DFT results

tetragonal Ba2Sr2InGa3Al4 in I4mm
functional: DFT-r2SCAN
average DOS within approximately ±0.4 eV of the Fermi level: 0.290 states/eV per atom